crystal  space group  system  theory  result
structure with chemical formula CH₃Cl  -  -  VASP (PBE-MBD)  lattice energy 30.8 kJ mol⁻¹; mole volume 37.1 cm³/mol; ρ_calc 1.36 g/cc
Na3NiH5  Cmcm  -  r2SCAN meta-GGA  average volume per atom 10.7 Å3/atom
ZnBeTe₂  No. 31  -  HSE06 hybrid DFT  ΔHf -0.54 eV/atom
CuAlS₂ containing 10^19.58 Be atoms/cm³, grown at 680 °C, anion richness 1 (0 = anion-poor, 1 = anion-rich) and copper share 0.95  -  -  VASP (PBEsol with hybrid band edges)  log10 of the free hole concentration p in cm⁻³ 12.63; log₁₀(compensating charge density/cm⁻³) 19.28; dopant chemical potential relative to saturation -0.00307 eV
CsZr₃TiN₅  No. 160  (0001) facet  r²SCAN+rVV10  surface energy σ 0.24 J/m^2
Zn2GaSe3I  P1  -  r²SCAN+rVV10  crystal density 5.24 g/cc; energy above the convex hull of competing phases 32 meV/atom; E_coh 3.01 eV/atom
KCu₃S₂  No. 164  Hᵢ center  r²SCAN, against HSE06's band edges  donor transition level below the conduction band minimum 1.88 eV; interstitial hydrogen acceptor energy EA − EV 1.47 eV; ionisation energy of the defect's deepest level with respect to the closer band edge 0.88 eV
ThNb₆Sn₆  No. 191  -  r2SCAN meta-GGA  average volume per atom 21.6 Å3/atom
Ba₃Ir₄Ge₄  No. 217  -  r²SCAN+rVV10  ΔHf -0.61 eV/atom
KZrTe₂  No. 166  -  r²SCAN+rVV10  crystal density 5.16 g/cc; energy above the convex hull of competing phases 5 meV/atom; E_coh 4.14 eV/atom; DOS at EF 0.55 per eV per atom
SrSF  No. 139  -  r2SCAN meta-GGA  average volume per atom 20.5 Å3/atom
antimony oxychloride  No. 129  -  HSE06 hybrid DFT  calculated band gap 2.70 eV
AlN containing the Mg–O defect complex  -  -  VASP (PBE+U)  trap level above the valence band edge 0.1350 eV; log₁₀ of the hole capture coefficient Cp -8.14 cm³/s; DLTS T_max 83.4 K; PL energy 4.90 eV
BaBiO₂Cl  No. 63  -  r2SCAN meta-GGA  average volume per atom 22.1 Å3/atom
Ti₂N₂S  No. 164  -  r2SCAN meta-GGA  crystal density 4.28 g/cc; E_coh 5.97 eV/atom; DOS at EF 0.03 per eV per atom
LaIr3Al2  P6/mmm  -  GGA-PBE  average volume per atom 17.8 Å3/atom
CsCa(CN)₃  No. 225  -  r²SCAN+rVV10  magnetic moment per atom 0.00 μ_B/atom
Sr₃YInO₆  No. 167  -  r2SCAN meta-GGA  ΔHf -2.91 eV/atom
Th₂Hg  No. 140  -  GGA-PBE  ΔHf -0.15 eV/atom
Si: silicon with 1 B and 2 Sb added, and 2 Si removed, structure b99924  -  -  r2SCAN meta-GGA  total energy change from the initial state -0.44 eV
Sc2BBr2  R-3m  -  rev-vdW-DF2  interlayer slip barrier per unit area 0.94 meV/Å²; energy barrier for interlayer sliding at the more resistant gap if two exist 0.94 meV/Å²
Be₇Te₅Se₂  No. 4  -  HSE06 hybrid DFT  magnetic moment per atom 0.00 μ_B/atom
LuNiAl4  Cmcm  -  r2SCAN meta-GGA  calculated band gap 0.00 eV
ψ-Au₃In₂  -  (10-11) facet  r²SCAN+rVV10  surface energy σ 0.96 J/m^2